First-principles data

crystal	space group	system	method	remark	result	experimental value
rhombohedral ordered Zr0.5Ti0.5N	R-3m	-	PET-MAD-S 1.6 (machine-learned potential)	-	volume 10.8 Å³/atom	-
hexagonal Nb3CN2	P-6m2	Nb-site Mo (next to 3 C and 3 N), 1 of 12 replaced	PBEsol	-	ΔE_sub 0.40 eV	-
rock-salt NaCl	Fm-3m	-	PBEsol	-	average electronic part of the relative permittivity 2.570; directionally averaged long-wavelength refractive index 1.603; optical anisotropy Δn (ne − no) 0.000	electronic permittivity 2.25 (cubic), refractive index 1.5 (visible)
rhombohedral NaLiN2O6	R-3	Li-site Cd, 1 of 4 replaced	PBE	-	ΔE_sub 3.42 eV	-
monoclinic Ta2W2Mo3	C2/m	-	r²SCAN	-	lattice parameter a 18.32 Å; unit-cell parameter b 4.517 Å; cell length c 2.781 Å; density 14.77 g/cm³; average distance from each atom to its closest neighbor 2.747 Å; ∠(a, c) of the conventional cell 95.99 degrees	-
trigonal Ti2HfCN2	P3m1	neutral missing N atom (next to 3 Hf and 3 Ti), supercell size: 24 atoms, reference: pure elements	PBEsol	-	E_form 3.19 eV	-
orthorhombic Ge2PBr	Pmn2_1	-	PBE	-	calculated band gap 1.07 eV	-
rhombohedral GaAlNAs	R3m	neutral antisite Al on the Ga sublattice, supercell size: 28 atoms, reference: pure elements	PBE+D3	doubtful: it includes the strain energy of another functional's geometry	E_form -0.73 eV	-